First-principles data

monoclinic MgGeNb2O8 (Cm), neutral oxygen-site vacancy (V_{O}) (site 2 of 8), 36-atom cell, from the pure elements
functional: DFT-HSE06
ΔEf: 5.27 eV

VSe2N3Cl2 (P-1)
functional: rev-vdW-DF2
cell volume per atom: 19.3 A^3/atom

cubic Y3ScO (Pm-3m), neutral scandium interstitial (Sc_{i}), 35-atom cell
functional: DFT-r2SCAN
N(E) within ~0.4 eV of EF: 1.040 states/eV per atom

trigonal SrSiV2O8 (P-3)
functional: DFT-PBEsol
G_VRH: 41.60 GPa
E_VRH: 106.1 GPa
stiffness matrix element C11: 158.3 GPa
stiffness matrix element C12: 64.46 GPa
stiffness matrix element C13: 40.27 GPa